We ran r2SCAN meta-GGA on Be1 Cu1 Ga1 Se3(010) (Cm, No. 8) (terminated by Be1 Cu1 Ga1 Se3 over Be1 Cu1 Ga1 Se3) and found that its isotropic part of the surface stress tensor (positive for tension) is 0.5 N/m.

We ran r2SCAN+U on the (010) surface of Ni2SiO4 (Pnma) (ending in half a plane of Ni over O, from the bulk band edges) and found that its CBM depth below vacuum is 2.97 eV.

We ran r2SCAN with HSE06 band edges on interstitial H in Ag2GeS3 (Cmc21) and found that its transition level ε(+/-) measured from the VBM is 1.23 eV and its transition level ε(+/-) measured down from the CBM is 0.40 eV.

We ran r2SCAN with HSE06 band edges on a Sr-site vacancy (V_Sr) in Sn1 Sr2 (Pnma, No. 62) (site 4c at 0.02 0.25 0.18) and found that its transition level ε(0/-) measured from the VBM is 0.01 eV, its transition level ε(0/-) measured down from the CBM is 0.58 eV, its transition level ε(-/2-) measured from the VBM is 0.04 eV and its transition level ε(-/2-) measured down from the CBM is 0.55 eV.

When an Ag-on-Zn antisite (Ag_Zn) in wurtz-kesterite Ag2ZnSiS4 is calculated with r2SCAN with HSE06 band edges (remark: further charges may be stable), the number of unpaired electrons (q = 0) is 1 and the number of unpaired electrons (q = -1) is 0.00.

When F on Bi's site in Ca2BiF (P21/c) is calculated with r2SCAN+rVV10 with HSE06 band edges (remark: further charges may be stable), the number of unpaired electrons (q = +2) is 0.00, the number of unpaired electrons (q = +1) is 1 and the number of unpaired electrons (q = 0) is 0.00.

When the B-H pair (B_Si–H_i) in Si (elemental silicon) is calculated with r2SCAN meta-GGA, the binding energy for B_Si′ + H_i^{•} ⇌ (B_Si-H_i)^{×} (positive if bound) is 0.87 eV.

When the Y-vacancy pair (Y_Hf–V_O) in ordered Hf0.5Zr0.5O2 (Pc, No. 7) (an ordered alloy) is calculated with r2SCAN meta-GGA, the binding energy for Y_Hf′ + V_O^{••} ⇌ (Y_Hf-V_O)^{•} (positive if bound) is 0.66 eV, the binding energy for Y_Hf′ + V_O^{•} ⇌ (Y_Hf-V_O)^{×} (positive if bound) is 0.54 eV, the binding energy for Y_Hf′ + V_O^{×} ⇌ (Y_Hf-V_O)′ (positive if bound) is 0.08 eV and the binding energy for Y_Hf′ + V_O′′ ⇌ (Y_Hf-V_O)′′′ (positive if bound) is -0.13 eV.